First-principles data

Formula, Case, Method, Remark, Core-level Ti 2p3/2 binding-energy shift (relative to the substrate's own line) [eV]
bare TiSi2 (001) substrate (C54 phase), "Ti atom (bonded to 4 F, and to 2 Si of the surface) of intact adsorbed TiF4, at a coverage of 0.64/nm²", PBEsol ΔSCF on r2SCAN+rVV10 geometries, "its lab check passed, but had no case like this; the thin slab distorts; the surface is metastable, as it has a lower form; less sure for a transition metal in a compound", 2.20